Computed values

CoMnSc2O6 (P21/c), at 300 K / r2SCAN+U / κph 4.2 W/m·K / monoisotopic lattice thermal conductivity 4.2 W/m·K / κph with boundary scattering for 100 nm grains 3.4 W/m·K / lattice component of thermal diffusivity 1.4 mm²/s / volumetric heat capacity at constant volume 3.13 MJ/(m³ K) / heat-capacity-weighted anharmonic phonon linewidth as a percentage of frequency 3.0